With r2SCAN+rVV10, we obtain for a film of fcc Al (110) on cubic LaH₂ (111) an ideal work of separation of 1.36 J m-2, a shortest interfacial contact distance of 1.90 Å and an interfacial contact potential of 1.59 eV.

With r2SCAN+rVV10, we obtain for a film of cubic ZnSe (110) on tetragonal Ba₂CaWO₆ (001) an ideal work of separation of 0.867 J m-2, a shortest interfacial contact distance of 1.94 Å and an interfacial dipole of 2.37 eV.

Calculations on a film of rhombohedral KYS₂ (0001) on cubic Si (110), coincidence cell 2 with r2SCAN+rVV10 yield an ideal work of separation of 0.345 J m-2, a shortest interfacial contact distance of 3.35 Å and an interfacial dipole of -3.00 eV.

With r2SCAN+rVV10, we obtain for a film of tetragonal Ti₅Se₄ (110) on monoclinic ZrO₂ (11-1) (remark: this method failed a lab check: work of separation) an ideal work of separation of 1.21 J m-2.